DFT results

wolframite-type scandium tantalate was studied in r2SCAN, where its formation energy equals -3.49 eV per atom.

Within PBE, Ta3NbC4 (Pm-3m) is found to have a formation energy of -0.64 eV per atom.

Within PBEsol, HfTiNb2Ge8 (C222) is found to have a formation energy of -0.46 eV per atom.

CsK3Na4Se4 (P-43m) was studied in r2SCAN, where its formation energy equals -1.18 eV per atom.

Within PBE+D3(BJ), a freestanding sheet of ZrTe2 (zirconium ditelluride) (P-3m1) (number of layers: 1) is found to have a formation energy of -0.73 eV per atom.

Within WC, Sc2InGaSi4O14 (C2) (remark: doubtful: it includes the strain energy of another functional's geometry) is found to have a formation energy of -2.77 eV per atom.

A freestanding sheet of FeCl2 (ferrous chloride) (R-3m) (number of layers: 1) was studied in MACE-MPA-0 (machine-learned potential) (remark: doubtful: it includes the strain energy of another functional's geometry), where its formation energy equals -0.82 eV per atom.

Within PBEsol, ZrScHg6 (P-6m2) is found to have a formation energy of -0.29 eV per atom.